L21 DyCu2In was studied in r2SCAN, where its resistivity at 300 K of a square wire 8 nm wide in r2SCAN equals 29.5 μΩ cm.
rhombohedral Na$_5$Ca$_2$N (R$\bar{3}$m, rhombohedral) was studied in r2SCAN, where its resistivity at 300 K of a square wire 8 nm wide in r2SCAN equals 14.1 μΩ cm.
tetragonal HfBi (P4/nmm, tetragonal) was studied in r2SCAN, where its resistivity at 300 K of a square wire 8 nm wide in r2SCAN equals 40.0 μΩ cm.
Within r2SCAN, trigonal Sc$_3$N$_2$ (P$\bar{3}$m1, trigonal) is found to have a resistivity at 300 K of a square wire 8 nm wide in r2SCAN of 29.7 μΩ cm.
Within r2SCAN, hexagonal Pr$_4$Zn$_3$Si$_5$ (P$\bar{6}$m2, hexagonal) is found to have a resistivity at 300 K of a square wire 8 nm wide in r2SCAN of 65.1 μΩ cm.
Within r2SCAN, tetragonal NaPt$_2$Be$_2$ (I4/mmm, tetragonal) is found to have a resistivity at 300 K of a square wire 8 nm wide in r2SCAN of 37.1 μΩ cm.
Within r2SCAN, rhombohedral ScTi$_3$B$_6$C (R3m, rhombohedral) is found to have a resistivity at 300 K of a square wire 8 nm wide in r2SCAN of 28.3 μΩ cm.
Within r2SCAN, Zr2Si3 (Pmmn) is found to have a resistivity at 300 K of a square wire 8 nm wide in r2SCAN of 34.9 μΩ cm.
Within r2SCAN, CaZn2Al2Ge2 (P-3m1) is found to have a resistivity at 300 K of a square wire 8 nm wide in r2SCAN of 38.7 μΩ cm.
Within r2SCAN, trigonal ScZr$_2$C$_3$ (P$\bar{3}$m1, trigonal) is found to have a resistivity at 300 K of a square wire 8 nm wide in r2SCAN of 23.8 μΩ cm.
ScZrN2 (P4/mmm) was studied in r2SCAN, where its resistivity at 300 K of a square wire 8 nm wide in r2SCAN equals 19.8 μΩ cm.
Within r2SCAN, orthorhombic LiTb$_2$Ni$_6$Al$_7$Si$_2$ (Cmmm, orthorhombic) is found to have a resistivity at 300 K of a square wire 8 nm wide in r2SCAN of 13.8 μΩ cm.
hexagonal LuHfInN (P6$_3$mc, hexagonal) was studied in r2SCAN, where its resistivity at 300 K of a square wire 8 nm wide in r2SCAN equals 20.5 μΩ cm.
orthorhombic CaNi$_2$Cu$_2$Si (Cmmm, orthorhombic) was studied in r2SCAN, where its resistivity at 300 K of a square wire 8 nm wide in r2SCAN equals 18.8 μΩ cm.
tetragonal ScHfN$_2$ (P4/mmm, tetragonal) was studied in r2SCAN, where its resistivity at 300 K of a square wire 8 nm wide in r2SCAN equals 18.9 μΩ cm.
Within r2SCAN, tetragonal DyRhGa$_5$ (P4/mmm, tetragonal) is found to have a resistivity at 300 K of a square wire 8 nm wide in r2SCAN of 27.9 μΩ cm.
orthorhombic Sc$_2$ZnGa$_3$Al$_9$Si (Pmmm, orthorhombic) was studied in r2SCAN, where its resistivity at 300 K of a square wire 8 nm wide in r2SCAN equals 21.3 μΩ cm.
cubic ordered Ta$_{0.5}$Nb$_{0.5}$ (Pm$\bar{3}$m, cubic) was studied in r2SCAN, where its resistivity at 300 K of a square wire 8 nm wide in r2SCAN equals 21.8 μΩ cm.
Within r2SCAN, V6ON5 (P-62m) is found to have a resistivity at 300 K of a square wire 8 nm wide in r2SCAN of 20.7 μΩ cm.
Within r2SCAN, hexagonal ordered Zr$_4$B$_6$Se$_{0.5}$S$_{0.5}$ (P$\bar{6}$m2, hexagonal) is found to have a resistivity at 300 K of a square wire 8 nm wide in r2SCAN of 29.2 μΩ cm.
Within r2SCAN, Sc3HfN4 (Pm-3m) is found to have a resistivity at 300 K of a square wire 8 nm wide in r2SCAN of 24.5 μΩ cm.
Y2FeCo3Si4 (C222) was studied in r2SCAN, where its resistivity at 300 K of a square wire 8 nm wide in r2SCAN equals 16.0 μΩ cm.
Within r2SCAN, rhombohedral Li$_2$Zr$_3$N$_4$ (R$\bar{3}$m, rhombohedral) is found to have a resistivity at 300 K of a square wire 8 nm wide in r2SCAN of 68.8 μΩ cm.
Within r2SCAN, orthorhombic Li$_2$BC$_9$ (Amm2, orthorhombic) is found to have a resistivity at 300 K of a square wire 8 nm wide in r2SCAN of 18.2 μΩ cm.
Within r2SCAN, cubic LiIr$_2$As (Fm$\bar{3}$m, cubic) is found to have a resistivity at 300 K of a square wire 8 nm wide in r2SCAN of 67.1 μΩ cm.